DFT results

r²SCAN-D4//ωB97X-D3(BJ) run on the gas-phase dissociative electron attachment e⁻ + LaO(OH) → LaO⁻ + OH (remark: not checked against measurements) finished: thermodynamic threshold energy at 0 K = 3.91 eV
ωB97M-V//ωB97X-D3(BJ) run on gas-phase dissociation GeMe2(tBu)⁻ → GeMe2 + tBu⁻ (remark: not checked against measurements; a structure keeps a stray imaginary mode) finished: energy change on dissociation at 0 K = 3.12 eV
r²SCAN+rVV10 run on initially bare Mo(110), after adsorbing 1.2 S per nm², reaction 1/2 S2(g) → S(surface), 0.84 nm² cell (remark: this method missed its lab check) finished: integral reaction energy at this coverage, averaged from zero coverage = -3.98 eV
LDA + Landauer transport run on Mn-doped Σ7 (321)[-111] symmetric tilt grain boundary of fcc Rh, solute in place of Rh, solute density per area 1.23 nm⁻² (remark: the same calculation in r2SCAN missed its lab check on pure metals' clean boundaries; what a magnetic solute adds depends strongly on the functional; may not be converged) finished: spin-up channel area-specific resistance = 1.04 fΩ m², spin-down specific resistance = 1.09 fΩ m²